Calculated properties

| Formula | Space group | Method | Result |
|---|---|---|---|
| cubic ordered Ge0.875Sn0.125 | P-43m, no. 215 | DFT (r2SCAN) | ν_H 0.211; Vickers hardness predicted by an empirical model 7.068 GPa; longitudinal wave velocity of the polycrystalline aggregate 4.886 km/s; polycrystalline transverse sound velocity 2.957 km/s; θ_D^el 335.9 K |
| LiAg3 | Pm-3m | vdW-DF-cx | ν_H 0.343; longitudinal wave velocity of the polycrystalline aggregate 3.816 km/s; polycrystalline transverse sound velocity 1.866 km/s; θ_D^el 246.2 K |
| LaPd5 | F-43m | DFT (r2SCAN) | ν_H 0.381; longitudinal wave velocity of the polycrystalline aggregate 4.175 km/s; polycrystalline transverse sound velocity 1.832 km/s; θ_D^el 234.9 K |
| KZnCl3 | Pm-3m | DFT (r2SCAN) | ν_H 0.287; longitudinal wave velocity of the polycrystalline aggregate 4.858 km/s; polycrystalline transverse sound velocity 2.653 km/s; θ_D^el 307.3 K |
| cubic NiTa3 | Pm-3n, no. 223 | DFT (r2SCAN) | ν_H 0.291; longitudinal wave velocity of the polycrystalline aggregate 4.794 km/s; polycrystalline transverse sound velocity 2.605 km/s; θ_D^el 341.6 K |
| cubic GaBa3O | Pm-3m, no. 221 | DFT (PBEsol) | ν_H 0.293; longitudinal wave velocity of the polycrystalline aggregate 3.350 km/s; polycrystalline transverse sound velocity 1.812 km/s; θ_D^el 192.5 K |
| C15 Ir2La | - | DFT (r2SCAN) | ν_H 0.338; longitudinal wave velocity of the polycrystalline aggregate 4.289 km/s; polycrystalline transverse sound velocity 2.121 km/s; θ_D^el 265.3 K |
| cubic AlFeMnW | F-43m, no. 216 | DFT (r2SCAN) | ν_H 0.243; longitudinal wave velocity of the polycrystalline aggregate 6.694 km/s; polycrystalline transverse sound velocity 3.898 km/s; θ_D^el 557.4 K |